orthorhombic Si$_2$CN$_4$ [Aea2, orthorhombic], Sr$_\text{Si}$ defect
functional: DD-RSH-CAM
distance between Sr and its nearest neighbor N in the -1 charge state: 2.37 angstrom
strontium displacement from the lattice site in the -1 charge state: 1.25 angstrom
distance between Sr and its nearest neighbor N in the -2 charge state: 2.37 angstrom
strontium displacement from the lattice site in the -2 charge state: 1.05 angstrom

monoclinic ordered Ga$_{0.125}$Al$_{0.875}$N [Cm, monoclinic], Sr$_\text{Ga}$ defect, an ordered alloy
functional: HSE
distance between Sr and its nearest neighbor N in the +2 charge state: 2.27 angstrom
strontium displacement from the lattice site in the +2 charge state: 0.14 angstrom
distance between Sr and its nearest neighbor N in the +1 charge state: 2.28 angstrom
strontium displacement from the lattice site in the +1 charge state: 0.16 angstrom
distance between Sr and its nearest neighbor N in the 0 charge state: 2.28 angstrom
strontium displacement from the lattice site in the 0 charge state: 0.16 angstrom